Simulation summary

When CrRh2O6 [P-31m] is calculated with DFT (r2SCAN), the ε1 at 633 nm is 6.6 and the imaginary dielectric function ε2(633 nm) is 5.0.
When ScNi6B4 [I-42m] is calculated with DFT (r2SCAN), the ε1 at 633 nm is -6.8 and the imaginary dielectric function ε2(633 nm) is 20.
When TlRhF4 [C2/c] is calculated with DFT (r2SCAN), the average volume of thallium atoms by Bader partitioning is 26.3 Å^3, the average volume of rhodium atoms by Bader partitioning is 12.0 Å^3 and the average volume of fluorine atoms by Bader partitioning is 12.7 Å^3.
When FeS2O6 [P-1] is calculated with r²SCAN+U, the effective mass of electrons at an angle of 8° to [111] is 5.7 m_0, the effective mass of electrons at an angle of 15° to [1−11] is 7.1 m_0 and the effective mass of electrons at an angle of 19° to [10−1] is 23 m_0.